According to HSE06 on r²SCAN+rVV10 geometries, a free-standing (001) film of 6 cation layers cut from non-polar orthorhombic (Pbcn) Hf0.5Zr0.5O2 (indexed on a 5.0 × 5.7 × 5.2 Å cell, Hf and Zr in alternate planes, bare) (remark: this method missed its lab check; the k-mesh can miss a band edge) has an ionization energy (IE) from the bulk VBM to the mean vacuum level of the two faces of 8.25 eV. According to r²SCAN+rVV10, an isolated slab with 8 metal-atom layers built from bulk P21/c HfO2 in the (110) orientation (with 4 H2O taken up on each face per 38 Å² cell) (remark: the same calculation in HSE06 missed its lab check; some molecules are loosely bound and turn easily; sensitive to the arrangement of H; the k-mesh can miss a band edge) has an ionization energy (IE) from the bulk VBM to the mean vacuum level of the two faces of 6.69 eV. At the HSE06 on r²SCAN+rVV10 geometries level, an isolated slab with 6 metal-atom layers built from bulk P21/c ZrO2 in the (100) orientation (with 1 H2O taken up on each face per 28 Å² cell) (remark: this method missed its lab check; sensitive to the arrangement of H; the k-mesh can miss a band edge) shows an ionization energy (IE) from the bulk VBM to the mean vacuum level of the two faces of 7.69 eV.